{"compound": "NbBr2F2", "space_group": "I4/mmm", "method": "rev-vdW-DF2", "maximum local magnetic moment [Bohr magnetons]": 0.42, "volume magnetization μ_0M [T]": 0.00, "spin polarization ratio at the Fermi energy (absolute value) [%]": 0.0, "lowest energy among non-FM spin configurations, referenced to FM [meV per magnetic atom]": -14}
{"compound": "La4N2Se3", "space_group": "C2/c", "method": "r2SCAN+rVV10", "cell volume per atom [Å3/atom]": 25.2}
{"compound": "VCs3Se4", "space_group": "Pnma", "method": "r2SCAN+rVV10", "cell volume per atom [Å3/atom]": 37.0}
{"compound": "SnIrLu", "space_group": "P-62m", "method": "r2SCAN+rVV10, for the best-conducting or the mean polarisation", "lowest plasmon resonance energy (max-conductivity or avg. polarization) [eV]": 16.35}
{"compound": "PdTh2Si3", "space_group": "P6/mmm", "method": "DFT-r2SCAN", "formation energy [eV/atom]": -0.90}
{"compound": "AlAgGe", "space_group": "Ama2", "method": "r2SCAN, for the best-conducting or the mean polarisation", "lowest plasmon resonance energy (max-conductivity or avg. polarization) [eV]": 14.83}
{"compound": "Ni5Sr2Si3", "space_group": "P-3m1", "method": "r2SCAN+rVV10", "total magnetic moment per atom [μB per atom]": 0.00}
{"compound": "Be2Os", "space_group": "Fd-3m", "method": "DFT-r2SCAN", "computed bandgap energy [eV]": 0.00, "experiment": "Be2Os (P63/mmc): band gap 0 eV (a metal, no gap)"}
{"compound": "LiHCl2", "space_group": "Pmn21", "method": "DFT-r2SCAN", "K [GPa]": 14, "modulus of elasticity in shear [GPa]": 12, "Young's modulus E [GPa]": 28}
{"compound": "Al2HgO4", "space_group": "Fd-3m", "method": "DFT-HSE06", "computed bandgap energy [eV]": 2.95}
{"compound": "layered LiRhO2", "space_group": "R-3m", "system": "temperature: 300, grain: 20", "method": "Boltzmann equation in r2SCAN", "κ_l,avg (300 K, phonon BTE, r2SCAN) [W/mK]": 6.82, "phonon thermal conductivity for 20 nm grains at room temperature calculated with r2SCAN [W/mK]": 4.5}
{"compound": "MoLuSrH7", "space_group": "P3m1", "method": "DFT-r2SCAN", "cell volume per atom [Å3/atom]": 10.6}
{"compound": "TiSe2O7", "space_group": "P3", "method": "r2SCAN+rVV10", "static k value": 15.3}
{"compound": "Na3Ga3S4", "space_group": "C2/m", "system": "gap: HSE06, wavelength: 1550, thickness: 500", "method": "DFT-r2SCAN", "computed Kane energy parameter of the lowest vertical band-to-band transition [eV]": 0.00}
{"compound": "Ga2Ca", "space_group": "Imma", "method": "DFT-PBEsol", "phonon-limited resistivity along the most conductive direction at room temperature [uOhm cm]": 24.94, "ratio of the resistivity along the least conductive direction to that along the most conductive": 1.75, "electron-phonon resistivity at 77 K in the Ziman approximation [uOhm cm]": 5.30, "phonon-limited (1/ρ)(dρ/dT) at room temperature [% per K]": 0.36, "Drude relaxation time at room temperature [fs]": 12.1, "ħω_p (PBEsol) [eV]": 3.62}
{"compound": "HgRhSr2", "space_group": "Fm-3m", "system": "wavelength: 633, thickness: 10", "method": "PBEsol, for the best-conducting or the mean polarisation", "remark": "above a zero of ε1 at 0.84 eV that is too damped to count", "lowest plasmon resonance energy (max-conductivity or avg. polarization) [eV]": 7.32}